CCSD(T)//ωB97X-D3(BJ) predicts that the gas-phase dissociation GeHFCl2 → GeHFCl + Cl (remark: not checked against measurements) has a 0 K bond dissociation energy of 4.09 eV.